{"compound": "C16H11ClO", "space_group": "P1", "system": "+0.75% uniaxial strain along [010]", "method": "r2SCAN+D3(BJ)", "remark": "doubtful: the cell may not be fully relaxed", "electron effective mass [m_e]": 5.88}
{"compound": "Hf2 Se10 Sn2 Zr1", "space_group": "No. 164", "method": "rev-vdW-DF2", "remark": "doubtful: the gap is so narrow that the bands may be inverted", "hole mass (harmonic mean over directions) [m_e]": 0.550}